Calculated properties

- a free-standing (111) film of 6 cation layers cut from monoclinic (P21/c) HfO2, bare, doped with 2 Y for Hf and 1 O vacancy per 49 Å² cell, dopants in the middle layers: one-shot HSE06 on r2SCAN+rVV10 orbitals and geometries (remark: not checked against measurements; the k-mesh can miss a band edge) IE (higher-E_vac face) 7.92 eV, surface ionization potential on the side where the vacuum level lies lower 7.68 eV, electron affinity (EA) at the higher-vacuum-level face 2.73 eV, χ (surface with lower E_vac) 2.49 eV, computed band gap Eg (counting any surface states) 5.19 eV
- low-cristobalite SiO₂(101) (single-silanol coverage: 4.9 nm⁻²), band of the bend of OH bonded to Si (mixed with the Si-O stretch of OH bonded to Si; the lower in wavenumber of 2 such; 3 modes per cell) at the reacting site before the step O-MoOCl3* + H → O-MoOCl2* + HCl (earlier: MoOCl4 binds at O-H and loses Cl as HCl), 1.6 nm² cell: PBEsol (remark: such values missed their lab check in r2SCAN+rVV10) intensity-weighted centroid of the harmonic frequencies 874 cm-1
- gaseous CoOCl, name: chlorooxocobalt: binary-encounter-Bethe (BEB) theory on G0W0 levels//ωB97X-D3(BJ) (remark: not checked against measurements) total electron-impact ionization cross section at 12 eV 0.0742 Å², total electron-impact ionization cross section at 15 eV 0.957 Å², total electron-impact ionization cross section at 20 eV 2.64 Å², total electron-impact ionization cross section at 30 eV 4.99 Å², total electron-impact ionization cross section at 50 eV 7.20 Å², total electron-impact ionization cross section at 70 eV 7.89 Å²
- otherwise clean GaN(10-10), with one In atom in the nearest like top site that isn't bonded to the site, reaction CH3* + H* → CH4(g) (recombinative desorption) at two bonded surface atoms (Ga-CH3 and N-H), 1.32 nm² cell: r2SCAN+rVV10 ΔZPE‡ -0.15 eV, zero-point vibrational contribution to the energy of reaction to the separated products -0.08 eV
- amorphous In-Ga-Zn oxide (In:Ga:Zn = 5:1:6), O atom (bonded to 2 In and 1 Ga; 3.83 Å from the defect) at an O vacancy holding one H (charge -1; as H on metal; the missing O was bonded to 2 In and 2 Zn; nearest metals Zn at 2.0 Å, In at 2.0 Å, Zn at 2.2 Å, In at 2.4 Å and Zn at 3.1 Å): r²SCAN (remark: such values missed their lab check; a learned potential made the glass; it may ionize in a larger cell; metals trap two of the electrons, and in HSE06 such forms are almost never as stable as charge +1) ¹⁷O quadrupole coupling constant (C_Q) 4.64 MHz, asymmetry parameter of the nuclear quadrupole interaction 0.46
- bare a-Al₂O₃, surface Al atom (bonded to 3 O, and to Cl of the adsorbate; 0.2 Å below the adsorbate-free surface's top heavy atom) beside reacted ZrCl4 (split into Cl3Zr (on Al and O) and Cl (on Al)), coverage 0.90 per nm²: r2SCAN+rVV10 (remark: one small patch, and a learned potential made the glass; other products may be lower) min. Al-O bond distance 1.67 Å, Al-O bond length (max) 1.78 Å, d(Al–Cl_ads) 2.30 Å
- Ti-substituted Pca2₁ Hf₀.₅Zr₀.₅O₂, 12.5% of cation sites, (001) film at 0% biaxial strain, one quasi-random Hf14Zr14Ti4O64 cell, lowest unconstrained path found for polarization reversal in 32 formula units: HSE06 on r2SCAN+rVV10 geometries (remark: not checked against measurements) switching barrier Eb 21.5 meV per formula unit
- ordered Hf₀.₅Zr₀.₅O₂ (space group Pc, monoclinic), F-for-O substitution paired with an Y-for-Hf substitution (F(O)–Y(Hf)), an ordered alloy, in its lowest form at each charge: DD-r2SCAN (remark: not checked against measurements) relaxation volume in charge state 0 6.7 Å3, strain derivative of the formation energy in charge state 0 under tensile biaxial strain in the (001) plane -120 meV/%, dE_f/dε (uniaxial stress ∥ [100], tensile ε > 0, q = 0) -39 meV/%
- *CH₃OH → *CH₃O + *H on PF₃*-precovered Mo(110), 3.6 PF₃* nm⁻², 1.12 nm² cell: harmonic transition-state theory on rev-vdW-DF2 (remark: this method missed its lab check on clean surfaces' barriers; any barrier to entering the layer is left out) base-10 logarithm of the reaction probability per incident gas molecule at 300 °C, if not blocked by the layer 0.0
- clean β-Si₃N₄(0001) slab, C atom (bonded to 3 H and Al) of intact adsorbed AlMe2(OiPr), coverage 0.67 per nm²: r2SCAN ΔSCF on r2SCAN+rVV10 geometries (remark: its lab check passed, but had no case like this; the surface is metastable, as it has a lower form; at best metastable, as a reacted form is lower) C 1s binding energy (referenced to the vacuum level of the adsorbate-free surface, calibrated to one measured line) 290.28 eV
- reaction Ir(C2H4)2(Cp)* → Ir(C2H4)2* + (Cp)* on Ir(100): harmonic transition-state theory on optB88-vdW//rev-vdW-DF2 (remark: the same calculation in rev-vdW-DF2 missed its lab check on barriers; DFT didn't follow the whole path) log10 kf(200 °C) in s⁻¹ 10.4, log10 kf(300 °C) in s⁻¹ 10.7, log10 kf(400 °C) in s⁻¹ 10.9, base-10 logarithm of the reactive sticking coefficient at 300 °C 0.0
- sphalerite (ZnS), Al-for-Zn substitution paired with a Na-for-Zn substitution (Al(Zn)–Na(Zn)), charge 0: r²SCAN (remark: such values missed their lab check, which had only other elements) initial-state shift in S 2p core-electron binding energy (ΔCEBE) from its perfect-crystal value, for a single atom 1.4 Å from the defect center -0.29 eV, mean initial-state S 2p binding energy shift of 2 atoms at 3.0 Å from the defect centre, relative to the pristine crystal 0.37 eV, mean initial-state S 2p binding energy shift of 2 atoms at 3.2 Å from the defect centre, relative to the pristine crystal -0.78 eV, initial-state shift in S 2p core-electron binding energy (ΔCEBE) from its perfect-crystal value, for a single atom 4.0 Å from the defect center 0.38 eV, initial-state shift in S 2p core-electron binding energy (ΔCEBE) from its perfect-crystal value, for a single atom 4.3 Å from the defect center -0.86 eV, mean initial-state Zn 2p binding energy shift of 2 atoms at 5.0 Å from the defect centre, relative to the pristine crystal 0.19 eV